Calculated properties

gaseous Sn(NMe2)⁻, triplet, anion of: (dimethylamido)tin | ωB97X-D3(BJ) | Sn-N distance 2.135 Å
the gas-phase ion-pair formation e⁻ + InF3(NHMe2) → InF3⁻ + HNMe2⁺ + e⁻ | PBE0-D3(BJ)//ωB97X-D3(BJ) (remark: not checked against measurements) | thermochemical threshold energy at 0 K 7.17 eV
NH3 on an initially clean, non-crystalline InGaZnO4 surface, coverage 0.86 per nm², intact | ωB97M-V//r2SCAN+rVV10 (remark: not checked against measurements; one small patch, and a learned potential made the glass) | adsorption energy (negative if bound) -1.60 eV
aqueous species Fe(NH3)3(OH)(H2O)2²⁺, octahedral, sextet | ωB97M-V/SMD//B3LYP-D4 with no outer waters | intrinsic atomic orbital charge on Fe 1.87 e | mean intrinsic atomic orbital charge per ammonia ligand 0.17 e | mean intrinsic atomic orbital charge per water ligand 0.10 e | intrinsic atomic orbital charge on the hydroxide ligand -0.59 e | intrinsic atomic orbital charge on the most positive H 0.439 e | spin population on Fe 4.29